Simulation summary

With ωB97M-V/C-PCM//B3LYP-D4, we obtain for Zr–O bond cleavage by F⁻ in the zirconium silicate cluster model Zr(OH)3-OSi(OH)3 in aqueous solution (3 further explicit waters, etchant at 1 mol/L, a path on which the metal first binds the new group) (remark: this method missed its lab check; the change with temperature is unreliable; the metal has fewer neighbors than in many solids, so may react far more easily than its film; the metal may hold too few waters; ωB97M-V's barriers on metals are below measured ones; forms with a further bridge, which can be much lower, were left out) a log10 of the Eyring rate per bond in s⁻¹ (80 °C, 1 mol/L of etchant) of 4.6. With DFT (r2SCAN), we obtain for an In atom (bonded to 5 O; to 6 O without the defect; 3.32 Å from the defect) at an O vacancy holding two H (charge 0; as two H on metals; the missing O was bonded to 3 In and 1 Ga; nearest metals In at 2.1 Å, Ga at 2.2 Å, In at 2.3 Å, In at 2.4 Å and In at 3.3 Å) in amorphous indium gallium oxide with an atomic In:Ga ratio of 3:1 (remark: such values missed their lab check, which had only other elements; a learned potential made the glass; the sign means little, as η is near 1) a quadrupole coupling C_Q of ¹¹⁵In of 193 MHz and a field-gradient asymmetry η of 0.96. With ωB97X-D3(BJ), we obtain for the gas-phase ligand exchange TaH3Cl2 + SiH4 → TaH4Cl + SiH3Cl a reaction entropy at 298 K and 1 bar of 20.1 J/(mol K) and a zero-point contribution to the reaction enthalpy of -5.1 kJ/mol. Calculations on O on the P site complexed with O on the P site (O(P)–O(P)) in ZB InP (charge +1, spin 1/2, about Cs symmetry, nucleus: P with 4 In at 2.55 to 2.58 Å, 6.14 Å from the atom with the most spin) with PBEsol on HSE06 geometries (remark: this charge is never the stable one) yield a net spin on the atom (in its Voronoi cell) of 0.011 electrons. With hybrid DFT (HSE06), we obtain for F on O's site next to In on Sn's site in rutile SnO2 (space group P42/mnm) (charge +1, spin 1/2, about Cs symmetry, nucleus: Sn with 6 O at 2.04 to 2.09 Å, 4.79 Å from the atom with the most spin, mean of 2 alike) (remark: the isotropic part lacks core polarization) an isotropic ¹¹⁹Sn hyperfine coupling a of 16.7 MHz and an axial ¹¹⁹Sn hyperfine coupling b (A∥ = a + 2b) of -0.89 MHz. Calculations on Sc on the Mg site complexed with a Mg-site vacancy (Sc(Mg)–V(Mg)) in MgO (space group No. 225) (charge +2, spin 3/2, about C2v symmetry, nucleus: O with 5 Mg at 2.09 to 2.20 Å, 2.97 Å from the atom with the most spin, mean of 2 alike) with DD-PBE0 on HSE06 geometries yield an isotropic ¹⁷O hyperfine coupling a of -16.9 MHz, an axial ¹⁷O hyperfine coupling b (A∥ = a + 2b) of -27.4 MHz, a quadrupole coupling eQVzz/h of ¹⁷O of -10.1 MHz and a net spin on the atom (in its Voronoi cell) of 0.552 electrons. Calculations on interstitial O near the interface of amorphous Al2O3 on monolayer MoS2 (2.1 Å into the amorphous Al2O3 from interface 1, bonded to 1 Al + 1 O at charge +2, bonded to 2 Al + 1 H at charge -2, Fermi level at the VBM of monolayer MoS2, against O2 molecules) with r2SCAN+rVV10 (remark: one site in one model; the defect moves or rebonds away from this site; not checked against measurements) yield a formation energy (charge -1) of 2.10 eV and a formation energy (charge -2) of 2.47 eV. With r2SCAN+rVV10//rev-vdW-DF2, we obtain for Al(C2H5)2Cl on the Al-terminated (10-11) surface of Ni2Al3 (remark: the same calculation in rev-vdW-DF2 missed its lab check on binding energies) a harmonic free energy of adsorption at 10 Pa (200 °C) of -0.61 eV, a harmonic free energy of adsorption at 10 Pa (300 °C) of -0.34 eV and a harmonic free energy of adsorption at 10 Pa (400 °C) of -0.08 eV. With DFT (r2SCAN), we obtain for an O atom (bonded to 3 In; 2.83 Å from the defect) at interstitial H (charge -1; as H on metal; nearest metals Zn at 1.9 Å, In at 2.0 Å, Zn at 2.1 Å, Zn at 2.8 Å and In at 3.3 Å) in amorphous indium zinc oxide with an atomic In:Zn ratio of 2:1 (remark: such values missed their lab check; a learned potential made the glass; usually not the lowest form at this charge) a quadrupole coupling C_Q of ¹⁷O of 3.61 MHz and a field-gradient asymmetry η of 0.41. Calculations on the recoil ejection of S from the surface of initially bare monoclinic HfO2(-111), then modified (O replaced by S: 3.1 per nm²) (kick along the outward normal to the S atom, which has 2 S-Hf bonds to the surface and is outermost, 1.31 nm² cell at 0 K, one trajectory after a recoil of 7.964 eV) with r2SCAN molecular dynamics yield a force pulling the S back (at 7.99 fs) of 3.80 eV/Å, a force pulling the S back (at 17.16 fs) of 3.89 eV/Å, a force pulling the S back (at 26.46 fs) of 3.16 eV/Å, a force pulling the S back (at 40.28 fs) of 1.41 eV/Å, a force pulling the S back (at 56.77 fs) of 0.87 eV/Å and a force pulling the S back (at 74.75 fs) of 0.58 eV/Å. Calculations on the reaction SiCl4(g) → SiCl3* + Cl* (dissociative adsorption) at two top atoms that face each other across a trough (bare Si and bare Si) on hydrogen-passivated silicon (110) surface outside the reaction site (1.25 nm² cell) with rev-vdW-DF2//r2SCAN+rVV10 (remark: not checked against measurements) yield an adsorption energy before reaction (negative if bound) of -0.32 eV and a reaction energy (from the separated reactants to the product) of -2.28 eV. With r2SCAN with semicore states, we obtain for a Ga atom (bonded to 5 O at 1.88 to 1.99 Å) in In-Ga-Zn oxide (amorphous, 4:1:1 metal atomic ratio) (defect-free, quenched sample 5) (remark: such values missed their lab check; a learned potential made the glass) a quadrupole coupling C_Q of ⁷¹Ga of 23.0 MHz.